DFT results

Compound & Space group & lab value & Functional & Remark & Calculated E_gap [eV] \\
\hline
hexagonal CaMn6Sn6 & P6/mmm & - & r2SCAN & - & 0.0 \\
monoclinic Ca2Si5N8 & Cc & optical gap = 4.44 eV (monoclinic) & HSE06 & - & 4.7 \\
cubic Y2Si2O7 & Fd-3m & - & HSE06 & - & 6.7 \\
monoclinic KCr3O8 & C2/m & - & HSE06 & - & 3.2 \\
triclinic La11V12O36 & P1 & - & HSE06 & - & 1.0 \\
cubic ThPd3 & Pm-3m & - & r2SCAN & - & 0.0 \\
rhombohedral Mg3IrO6 & R-3 & - & r2SCAN & - & 0.8 \\
pyrochlore Nd2Zr2O7 & - & - & HSE06 & 4f levels left out & 5.1 \\
Mg2CdTeSe2 & Cmc21 & - & r2SCAN & - & 2.5 \\
hexagonal TaAu2 & P6/mmm & - & r2SCAN & - & 0.0 \\
monoclinic LiPbF5 & C2/c & - & r2SCAN & - & 3.8 \\
cubic NaMn7O12 & - & - & r2SCAN & - & 0.0 \\